DFT results

formula, space group, system, method, remark, ΔE_sub [eV]
BaCa2Au2, "I4/mmm, No. 139", "Cu_Au, site fraction 1/10", PBEsol, -, 1.57
4H-ZnS, P63mc, "Pb substituting for Zn (site 1 of 2), 1 in 16", PBEsol, -, 2.14
Mg2CdZnTe4, "Amm2, No. 38", "In_Cd, site fraction 1/4", r²SCAN+D4, -, 1.14
TaNb4VC3, P3m1, "O substituting for C (next to 3 Nb and 3 V), 1 in 12", r2SCAN, -, -2.27
Y2ScIn3Se6, "C2/m, No. 12", "Ca_Y, site fraction 1/6", HSE06, doubtful, 1.26
In3Al2AsSb4, C2, "Bi substituting for Sb (site 3 of 4), 1 in 12", LDA, doubtful: it includes the strain energy of another functional's geometry, 0.40
Mg2TaPd9, P4/mmm, "Zn substituting for Mg, 1 in 8", HSE06, -, 0.63
MgNiP, "P63/mmc, No. 194", "Se_P, site fraction 1/8", TPSS, doubtful: it includes the strain energy of another functional's geometry, 0.10
WCrO4, "Cmmm, No. 65", "Bi_W, site fraction 1/4", mBEEF, not the ground state; doubtful: it includes the strain energy of another functional's geometry, 2.94
cubic GaN, -, "Cd_Ga, site fraction 1/16", r²SCAN+rVV10, -, 3.96
Cd3ZnSSe3, "Pm, No. 6", "Au_Cd (site 1 of 3), site fraction 1/12", LDA, doubtful: it includes the strain energy of another functional's geometry, 2.22
In4Ga4Se7Te, "Pm, No. 6", "Pb_In (site 1 of 4), site fraction 1/8", HSE06+D3(BJ), doubtful: it includes the strain energy of another functional's geometry, 1.66